First-principles data

At the RPBE//r²SCAN+rVV10 level, 1L MoS2, adsorbed chlorine at an areal density of 11.5 atoms/nm² (1.40 nm² surface cell) (remark: a rebuilt layer, which a real surface needn't reach) shows a change in the vacuum level from the unmodified surface, with potentials aligned deep in the slab of 0.84 eV. At the RPBE//r²SCAN+rVV10 level, initially bare Si(100), with buckled dimers (p(2×2)), after adsorbing 1.7 H per nm² (1.18 nm² cell) (remark: r2SCAN+rVV10 missed its lab check on level shifts) shows a change in the vacuum level from the unmodified surface, with potentials aligned deep in the slab of -0.08 eV. At the RPBE//r²SCAN+rVV10 level, α-cristobalite SiO2(101) (4.9 single silanols nm⁻²) following replacement of 0.6 OH nm⁻² by F (1.63 nm² surface cell) shows a change in the vacuum level from the unmodified surface, with potentials aligned deep in the slab of 0.06 eV. At the HSE06//r²SCAN+rVV10 level, a reorganized amorphous Al2O3 surface with F after removal of 1.8 O/nm² and addition of 2 F in place of each (1.11 nm² surface cell) (remark: a rebuilt layer, which a real surface needn't reach; one patch of a glass that a learned potential made) shows a change in the vacuum level from the unmodified surface, with potentials aligned deep in the slab of 0.40 eV.